| Formula | Space group | System | Theory | Remark | Result |
|---|---|---|---|---|---|
| H interstitial near the interface of a-SiO2 and the (010) face of β-phase Ga2O3 | - | d = 0.6 Å from interface 2 into a-SiO2, bonding: 1 O (q = +1), 1 Ga (q = -1) | r²SCAN | one site in one model; shallow levels aren't counted | stable charge across the gap of β-Ga2O3 1 e |
| gas-phase formation of TiH3Br and SiH3Br from TiH2Br2 and SiH4 via ligand exchange | - | - | PW6B95-D3(BJ)//ωB97X-D3(BJ) | not checked against measurements | reaction enthalpy at 298 K 126.7 kJ/mol |
| AlH2Cl* on Al-terminated NiAl(100) | - | - | RPBE//rev-vdW-DF2 | the same calculation in rev-vdW-DF2 missed its lab check on binding energies | harmonic free energy of adsorption at 10 Pa (200 °C) -0.93 eV; harmonic free energy of adsorption at 10 Pa (300 °C) -0.67 eV; harmonic free energy of adsorption at 10 Pa (400 °C) -0.42 eV |
| amorphous Ga2O3 | - | Ga atom (bonded to 4 O; 3.77 Å from the defect) at interstitial H (charge +1; as a hydroxyl; nearest metals Ga at 2.4 Å, Ga at 2.5 Å, Ga at 2.7 Å, Ga at 3.0 Å and Ga at 3.5 Å) | r²SCAN | not checked against measurements; a learned potential made the glass; includes a lasting rearrangement of the glass; without the cell's charged background, about 0.2 eV higher per unit of positive charge; with the core hole its sign may differ | initial-state Ga 1s binding-energy shift (relative to its element's mean in the defect-free film) -0.30 eV; initial-state Ga 1s binding-energy shift (relative to the same atom without the defect) 0.10 eV |
| protonolysis reaction Mo(OH)3F3(g) + H2O(g) → Mo(OH)4F2(g) + HF(g) | - | - | ωB97X-D3(BJ) | - | Mo-F distance (reacting bond in the first reactant) 1.87 Å; Mo-F Mayer bond order (reacting bond in the first reactant) 0.88; Hirshfeld charge on the Mo in the first reactant 1.07 e; H-O distance (reacting bond in the second reactant) 0.96 Å; H-O Mayer bond order (reacting bond in the second reactant) 1.00 |
| amorphous In-Ga-Zn oxide (In:Ga:Zn = 1:1:4) | - | O atom (bonded to 1 In and 2 Zn; 3.25 Å from the defect) at an O vacancy holding one H (charge +1; as H on metal; the missing O was bonded to 1 In and 2 Zn; nearest metals Zn at 1.7 Å, Zn at 1.7 Å, Zn at 2.8 Å, In at 3.0 Å and In at 3.3 Å) | r²SCAN | such values missed their lab check; a learned potential made the glass; includes a lasting rearrangement of the glass | quadrupole coupling C_Q of ¹⁷O 4.83 MHz; field-gradient asymmetry η 0.84 |
| N diffusion along the Σ9 (114)[1-10] symmetric tilt grain boundary in fcc Rh | - | - | RPBE | the same calculation in r2SCAN missed its lab check | energy of the substitutional N above the most stable state of N there 1.36 eV; energy of the interstitial N above the most stable state of N there 0.00 eV |
| Si(111) surface with each topmost Si atom bonded to one H atom | - | etch step (*Si)GeH(OH)2 + H(g) → *Si• + GeH2(OH)2(g) (H• breaking the last Ge-Si back bond, from the Ge side), 1.15 nm² slab model | r2SCAN+rVV10 | - | change in the cell's outward dipole (after the step, with any gaseous product gone, from the surface before the step) 0.03 e Å |
| ZnO(10-10) (wurtzite), fluorinated, 11.9 F per square nanometre | - | Cl atom (bonded to 2 Zn of the surface) of reacted HCl (split into Cl (on Zn) and H (on O)), at a coverage of 0.75/nm² | r2SCAN ΔSCF on r2SCAN+rVV10 geometries | not checked against measurements; the surface is metastable, as it has a lower form; other products may be lower | core-level Cl 2p3/2 binding-energy shift (relative to Cl bonded to H in gaseous HCl) -1.67 eV; initial-state part of the Cl 2p3/2 shift (relative to Cl bonded to H in gaseous HCl) 0.88 eV; final-state (screening) part of the Cl 2p3/2 shift (relative to Cl bonded to H in gaseous HCl) -2.55 eV |
| Al diffusion along the (21-31) twin boundary in hcp Ru | - | - | RPBE | the same calculation in r2SCAN missed its lab check | energy of the substitutional Al above the most stable state of Al there 0.00 eV; energy of the pair of substitutional Al and a vacancy on Ru sites above the most stable state of Al there 1.10 eV; energy of the Al interstitial or interstitialcy above the most stable state of Al there 1.02 eV |
| short-circuited TaN(111)/Hf0.5Zr0.5O2(001)/TaN(111) capacitor with a polar Pca2_1 film and Ta-terminated electrodes | - | t = 8 cation layers, ordered alloy, B1 TaN strain-matched to the film, abrupt monodomain model, P = 0 for cubic fluorite, 1/2 excess N per outermost cation at the top interface, P pointing from top to bottom | PBEsol on r2SCAN+rVV10 geometries | not checked against measurements; an electrode reconstructed; an electrode reconstructed in the reference capacitor; includes any change in the interface's reconstruction | energy change from the stoichiometric interface (relative to N2 at 0 K, uncorrected) -3.91 eV per N added |
| bare InP(111)A(2×2) slab | - | reaction As2(g) → As2* (adsorption of a growth species), lateral cell area of 1.80 nm² | RPBE//r2SCAN+rVV10 | not checked against measurements | adsorption energy (negative if bound) -0.70 eV |
| amorphous In-Ga-Zn oxide (In:Ga:Zn = 3:1:1) | - | O atom (bonded to 4 In; 3.61 Å from the defect) at an O vacancy (charge 0; the missing O was bonded to 3 In; nearest metals In at 1.7 Å, In at 1.9 Å, In at 2.0 Å, In at 3.6 Å and Zn at 3.7 Å) | r²SCAN | not checked against measurements; a learned potential made the glass; with the core hole its sign may differ | initial-state O 1s binding-energy shift (relative to its element's mean in the defect-free film) 0.18 eV; initial-state O 1s binding-energy shift (relative to the same atom without the defect) -0.11 eV |
| gallium zinc oxide (amorphous, 1 Ga per 2 Zn) | - | O atom (bonded to 2 Ga and 1 Zn at 1.81 to 1.96 Å), non-defective cell, melt-quench realization 3 | LAK on r2SCAN geometries | such values missed their lab check; a learned potential made the glass | quadrupole coupling C_Q of ¹⁷O 5.38 MHz |
| solid Fe(C5H4I)(C5H5) (C5H4I has SMILES Ic1cc[cH-]c1) | - | molecular crystal, space group Pc, 4 formula units per primitive cell | rev-vdW-DF2 | this method missed its lab check on differences between like compounds; melting and decomposition are ignored; this method overstates metal-organics' vapor pressures, on average over tenfold; this functional's sublimation energies depend on the pseudopotentials | log10 of the vapor pressure in Pa (25 °C) -0.3; log10 of the vapor pressure in Pa (75 °C) 1.9; log10 of the vapor pressure in Pa (125 °C) 3.6; sublimation temperature at a vapor pressure of 1 Torr 353 K |
| the aqueous cleavage of the Ti-N bond of Ti(OH)3-NH2 (a cluster model of the oxidised surface of a nitride of Ti) by HF with H3O⁺ | - | 3 further explicit waters, etchant at 1 mol/L, its parts already together, a path on which the metal first binds the new group | ωB97M-V/C-PCM//B3LYP-D4 | this method missed its lab check; includes the metal's uptake of water; the metal may hold too few waters | Gibbs energy of the product complex relative to the separated reactants (25 °C) -132.9 kJ/mol |
| theta-Al2O3 | C2/m | C on O's site next to a vacancy of O, in the lowest form on its migration path | GGA-PBEsol | a rival form or path lies close; not checked against measurements | relaxation volume (charge -2, Fermi level at the valence band top) 8.4 Å³; relaxation volume (charge -2, Fermi level at the conduction band bottom) -6.0 Å³ |
| vacuum-separated ZrO2 (101) slab containing 6 cation planes and constructed from the non-centrosymmetric orthorhombic structure (space group Pca2_1) | - | polar c axis, 1 O²⁻ moved from the negative face to the positive face per 1×2 surface supercell of 74 Å² | r2SCAN+rVV10 | not checked against measurements | surface stress along the cell's 5.06 Å edge (positive if tensile) -1.69 N/m; magnitude of the shear surface stress along the cell's 5.06 Å edge 0.19 N/m |
| a-In–Ga–Zn–O with cation ratio In:Ga:Zn = 10:1:1 | - | In atom (bonded to 5 O; to 6 O without the defect; 2.96 Å from the defect) at interstitial H (charge -1; as a hydroxyl; nearest metals In at 2.3 Å, Zn at 2.4 Å, In at 2.5 Å, In at 2.7 Å and In at 2.9 Å) | r²SCAN | not checked against measurements; a learned potential made the glass; it may ionize in a larger cell; metals trap two of the electrons, and in HSE06 such forms are almost never as stable as charge +1; includes a lasting rearrangement of the glass; without the cell's charged background, about 0.2 eV higher per unit of positive charge; with the core hole its sign may differ | initial-state In 1s binding-energy shift (relative to its element's mean in the defect-free film) 0.02 eV; initial-state In 1s binding-energy shift (relative to the same atom without the defect) 0.46 eV |
| 4H-SiC | - | antisite Si on the C sublattice paired with antisite Si on the C sublattice, most favourable atomic arrangement for each defect charge | DD-r2SCAN | not checked against measurements | relaxation volume (charge 0) 30.9 Å³; slope of the formation energy with tensile biaxial strain in the (001) plane (charge 0) -849 meV/%; slope of the formation energy with tensile strain under uniaxial stress along [100] (charge 0, minimum over orientations) -343 meV/%; slope of the formation energy with tensile strain under uniaxial stress along [100] (charge 0, maximum over orientations) -336 meV/% |
| slab of Si0.5Ge0.5(100) with OH and H bonded to the Si and Ge atoms of each dimer, respectively, on alternating sides of the row | - | etch step (*Ge)2(*GeH)Si(OH) + HF(g) → (*Ge)2SiF(OH) + *GeH2 (HF breaking the Si-Ge dimer bond), Si center, neighbors before reaction O (1.66 Å), Ge (2.39 Å), Ge (2.39 Å) and Ge (2.46 Å), scission of the 2.46 Å bond, 1.22 nm² cell | r2SCAN+rVV10 | its k-points omit Γ, so the gap may be too wide; one random arrangement of the alloy | highest occupied level of the slab (before the step, relative to vacuum) -4.72 eV; lowest unoccupied level of the slab (before the step, relative to vacuum) -3.24 eV |
| third transition state in the aqueous cleavage of the Si-N bond of Si(NHSiH3)(OH)2-NHSiH3 (a cluster model of silicon nitride) by F⁻ with NH4⁺ | - | 3 further explicit waters, etchant at 1 mol/L, its parts already together, associative path; at this point: Si-N breaks | ωB97M-V/SMD//B3LYP-D4 | - | Si-N Wiberg bond order (bond to the leaving group) 0.20; intrinsic atomic orbital charge on the central Si 1.88 e; intrinsic atomic orbital charge on the leaving N -0.98 e |
| H in-diffusion at Al-terminated Al3Ti(110) | - | 1.4 H/nm², most stable site at depth ≤ 2.15 Å → most stable site at 2.15–5 Å depth | BEEF-vdW on rescaled rev-vdW-DF2 geometries | not checked against measurements | overall barrier (without zero-point energy) 0.18 eV |
| wurtzite BeO | - | Br interstitial, in the lowest-energy configuration along its migration path | HSE06 | a rival form or path lies close; not checked against measurements | lowest principal value of the elastic dipole (positive if it expands the crystal) (charge +1, Fermi level at the valence band top) 29.5 eV; middle principal value of the elastic dipole (positive if it expands the crystal) (charge +1, Fermi level at the valence band top) 35.2 eV; highest principal value of the elastic dipole (positive if it expands the crystal) (charge +1, Fermi level at the valence band top) 46.7 eV |